Calculated properties

1. boron at the commensurate interface between Cu(111) and the Ta-terminated (0001) surface of trigonal Ta2N, ground-state solute site, one solute per 0.72 nm² of interface, lattice-matched at 13:9 surface cells with a 13.9° twist, Ta2N strained by -1.2% and -1.2%: DFT-r2SCAN (remark: an idealized interface, with no sites tried inside the Ta2N) d_min(B-Cu) at the B solute 2.19 Å, d_min(B-Ta) at the B solute 2.29 Å, QTAIM charge of the B solute -0.53 e, site volume of the B solute from Voronoi tessellation 9.6 Å3